Compound & Case & Method & Remark & Minimum C-Ni distance [Å] & avg. Voronoi volume (C solutes) [Å³] \\
\hline
C at the asymmetric 52.2° grain boundary (3 -4 0)/(2 -11 10) (Σ75) in CsCl-type NiAl & lowest arrangement found, 1.63 solute atoms per nm² & r²SCAN & the solute changed the boundary's structure & 1.91 & 8.0 \\